1. orthorhombic Ba₆ScAl₃O₁₂ [Amm2, No. 38]: r2SCAN meta-GGA electron band mass 0.91 m_e
2. hexagonal MnPtGe [P6̄m2, No. 187], (112̄0)-oriented surface, 8.5 Å slab: DFT (PBEsol) E_surf 1.52 J m-2
3. trigonal ScAu₂Zn₂Ga [P3̄m1, No. 164]: SevenNet-l3i5 (machine-learned potential) C11 117.5 GPa, C12 93.78 GPa, C13 63.48 GPa, C33 96.56 GPa, C44 -3.04 GPa
4. triclinic Ag₂SnAsSe₄ [P1, No. 1], point defect V_Se⁰ (next to 3 Ag, 2 As and 1 Sn), 32 atoms per supercell: HSE06 hybrid DFT density of electronic states g(E) within roughly 0.4 eV on either side of the Fermi level 0.228 states/eV per atom